Q: What does DFT (r2SCAN) give for an O interstitial defect in Al₈As₇Sb (space group No. 216) (ordered phase of the alloy)?
A: The QTAIM charge of the O atom with the defect in the +1 charge state is -1.56 e, the QTAIM charge of the O atom with the defect in the -1 charge state is -1.81 e and the QTAIM charge of the O atom with the defect in the -2 charge state is -1.80 e.

Task: estimate the B3LYP-D4/C-PCM result for transition state 2 of the Si(NH₂)₂(OH)-NH₂ + H₂PO₄⁻ reaction in water (Si-N cleavage, silicon nitride cluster model) (3 further explicit waters, etchant at 1 mol/L, associative path; at this point: Si-N breaks).
Answer: Si–N(leaving group) distance 2.732 Å and absolute value of the imaginary frequency 95 cm^-1

Q: What does PBEsol on HSE06 geometries give for Ge on Si's site next to Sn on Si's site in alpha-quartz SiO2 (space group P3221) (charge -1, spin 1/2, about C1 symmetry, nucleus: Si with 4 O at 1.58 to 1.63 Å, 3.34 Å from the atom with the most spin) (remark: a lower, rearranged state exists; the isotropic part lacks core polarization)?
A: The Si-29 contact hyperfine constant is -16.5 MHz and the ²⁹Si anisotropic HFCC A_aniso (A∥ = A_iso + 2A_aniso) is -0.83 MHz.

Q: What does ωB97M-V//r2SCAN+rVV10 give for the reaction O-H* + AlCl3 → O-AlCl2* + HCl (first ligand exchange) on hydroxylated monoclinic HfO2(001), with 7.6 bridging OH per nm² (1.06 nm² cell) (remark: not checked against measurements)?
A: The energy of adsorption before reaction, with negative values for bound states is -3.02 eV, the net reaction energy including product desorption, from separated reactants to separated products is -2.05 eV, the reaction energy for the lowest-energy site found, between separated reactants and separated products is -2.55 eV, the energy of the adsorbed products relative to the separated reactants, before desorption is -2.53 eV and the desorption energy of the gas-phase product is 0.48 eV.

Q: What does DD-RSH-CAM give for interstitial Ar in YAl3N4 (space group Cm) (an ordered alloy) (remark: this charge state isn't settled)?
A: The shortest Ar–N bond length, q = 0 is 2.50 Å.

Q: What does RPBE//r2SCAN+rVV10 give for the removal of one surface atom as Ge(g) on O/H-Ge(110) (one H atop every surface Ge, 17.7 O per nm²) (in-plane supercell area: 1.36 nm2) (remark: not checked against measurements; a rebuilt layer, which a real surface needn't reach; an upper bound)?
A: The energy cost of removal at the easiest site found, with any ligands abstracted from the surface is 6.75 eV.

Task: estimate the CCSD(T)//ωB97X-D3(BJ) result for the homogeneous gas reaction in which TiH₂F₂ and SiH₄ swap ligands to yield TiH₃F and SiH₃F (remark: not checked against measurements; the saddle lies below the separated products; its basis overbinds saddles with such heavy atoms, so the barrier is probably too low).
Answer: H(TS) − H(separated reactants) at 298 K on the singlet (S = 0) surface 75.1 kJ mol⁻¹

Task: estimate the DFT (PBEsol) result for the band of the Si-Cl stretch of Cl bonded to Si (mixed with the antisymmetric Si-C stretch of C bonded to four Si; 2 modes per cell) at the reacting site after the step SiH2Cl2(g) → SiH2Cl* + Cl* (at the two atoms of one dimer (bare Si and bare C)) on Si(001)-2×1 with all other surface sites capped by H (slab model with a cell area of 2.4 nm²) (remark: not checked against measurements; the product may have lower forms; less sure, as it couples to atoms that were held; rough, from few k-points).
Answer: IR intensity per cell summed over both in-plane directions 25 km/mol

Task: estimate the B3LYP-D4/C-PCM result for the third transition state in the aqueous cleavage of the Si-P bond of SiH2(OH)-PH2 (a cluster model of phosphorus-doped silicon) by water (helped by NH3) (3 further explicit waters, etchant at 1 mol/L, associative path; at this point: H transfer).
Answer: Si–P(leaving group) distance 4.009 Å and absolute value of the imaginary frequency 1207 cm^-1

Task: estimate the hybrid DFT (HSE06) result for a pair made of a F interstitial defect and Si on the C site in 4H-silicon carbide (C_k site, net magnetic moment 0 μB when the charge is +3 and 1 μB when it is +2) (remark: one charge is never the lowest (negative U)).
Answer: triple donor level (+3/+2) above E_v 1.03 eV and triple donor level (+3/+2) below E_c 2.11 eV

Q: What does r2SCAN+rVV10//rev-vdW-DF2 give for the reaction (CH3)2NNH2* → CH3N(CH2)NH2* + H* on Mo(110) precovered with 10.7 F per nm² (1.12 nm² cell) (remark: the same calculation in rev-vdW-DF2 missed its lab check on clean surfaces' barriers; the layer rearranges into a higher form than its reference, and a lower one may exist; the layer has a lower arrangement that the search missed; the barrier may be too high, as the path starts above the reactants' lowest state)?
A: The activation energy from the adsorbed reactant is 0.77 eV.

Task: estimate the LDA on r2SCAN+rVV10 geometries result for a short-circuited W(110)/HfO₂(001)/W(110) capacitor with a polar Pca2_1 film (8 cation planes thick, bcc W strained to fit the film, abrupt single-domain model, polarization counted from cubic fluorite, with 1/2 H added for each outermost cation at its top interface) (remark: not checked against measurements; such voltages were far off in lab checks, mostly with the wrong sign).
Answer: built-in potential at zero displacement field (top minus bottom electron barrier) 0.01 V